Calculations on Ag on Al's site in wurtzite AlN (P63mc) (charge 0, spin 1, about C1 symmetry, nucleus: Al with 4 N at 1.87 to 1.89 Å, 1.87 Å from the atom with the most spin, the higher in axial coupling's size of 2 such) with DD-PBE0 on HSE06 geometries yield a ²⁷Al quadrupolar coupling constant of -2.75 MHz and a spin density integrated over the atom's Voronoi cell of 0.002 electrons.
With r2SCAN on HSE06 geometries, we obtain for Ge on Al's site next to N on O's site in alpha-Al2O3 (R-3c) (charge +1, spin 1/2, about C1 symmetry, nucleus: Al with 5 O at 1.86 to 1.98 Å and 1 N at 1.92 Å, 1.92 Å from the atom with the most spin) a ²⁷Al quadrupolar coupling constant of -3.98 MHz and a spin density integrated over the atom's Voronoi cell of -0.002 electrons.